Simulation summary

With LAK on r2SCAN geometries, we obtain for a Zn atom (bonded to 4 O; 3.68 Å from the defect) at an O vacancy (charge 0; the missing O was bonded to 2 Ga and 1 Zn; nearest metals Ga at 1.4 Å, Ga at 1.5 Å, Zn at 2.8 Å, In at 2.9 Å and In at 3.4 Å) in amorphous InGaZnO4 (remark: such values missed their lab check; a learned potential made the glass; includes a lasting rearrangement of the glass) a quadrupole coupling C_Q of ⁶⁷Zn of 25.0 MHz.